Computed values

| formula | symmetry | method | remark | formation energy [eV atom⁻¹] |
|---|---|---|---|---|
| Al₇P₄As₂Sb | Cm | r2SCAN meta-GGA | doubtful: it includes the strain energy of another functional's geometry | -0.63 |